DFT results

When the (1 1 0) surface of Co (space group Fm-3m, #225) (film 11.0 angstroms in thickness) is calculated with DFT-PBEsol, the mean distance to the nearest neighbour is 2.380 Å, the distance between the film's outermost nuclei is 9.567 Å and the shortest distance between two atoms is 2.334 Å.